trigonal Fe$_2$Co in P$\bar{3}$m1, +2.4% biaxial strain parallel to (0001); HSE06; calculated E$_{gap}$: 0.00 eV
C10H6Br2AuI4N2 in P-1; r2SCAN+D3(BJ); volume per atom: 18.2 Å³ per atom
monoclinic Rh$_6$PtCu in C2/m; r2SCAN; volume per atom: 13.7 Å³ per atom
orthorhombic In$_4$GaAsSb$_4$ in Imm2, +1.6% equibiaxial strain in (001), other strain components zero; PBEsol; average in-plane normal stress (+ tensile, − compressive): 1.512 GPa